Simulation summary

When the model's 12 Hf atoms bonded to seven O in the amorphous HfO2 in a stack of HfO2/SiO2 on Si(001) is calculated with PBEsol on HSE06 geometries (remark: atoms' shifts narrowly missed their lab check; one small model of the interface; the frozen core made Hf's shifts 21% too large in test molecules), the site-averaged Hf 4f XPS binding energy shift from the mean peak position inside the amorphous HfO₂ (initial-state approximation) is -0.02 eV, the minimum Hf 4f binding energy shift without final-state screening, measured from the average line inside the amorphous HfO₂ is -0.32 eV and the maximum initial-state Hf 4f core-level shift relative to the mean line inside the amorphous HfO₂ is 0.38 eV.